Simulation summary

With r2SCAN+rVV10, we obtain for barium digermanide (Pnma) a modulus of rigidity of 21 GPa and a Young's modulus E of 53 GPa.

Calculations on MgB2S4 (Imma) with r2SCAN yield a modulus of rigidity of 19 GPa and a Young's modulus E of 50 GPa.

With r2SCAN, we obtain for Al5(SH)S7 (P1) a modulus of rigidity of 24 GPa and a Young's modulus E of 59 GPa.

With r2SCAN, we obtain for CoTiN2 (C2/m) a modulus of rigidity of 137 GPa and a Young's modulus E of 346 GPa.

Calculations on half-Heusler LiCdAs with r2SCAN yield a modulus of rigidity of 34 GPa and a Young's modulus E of 84 GPa.

With r2SCAN, we obtain for MgZrOsSn (F-43m) a modulus of rigidity of 54 GPa and a Young's modulus E of 144 GPa.

Calculations on NaMg2B6C6 (P-31m) with r2SCAN yield a modulus of rigidity of 59 GPa and a Young's modulus E of 151 GPa.

With r2SCAN+U+rVV10, we obtain for Rb2Ni3O7 (P-1) a modulus of rigidity of 26 GPa and a Young's modulus E of 71 GPa.